r2SCAN predicts that CsInCl3 [Fm-3m] has a volume of 33 Å³ per atom.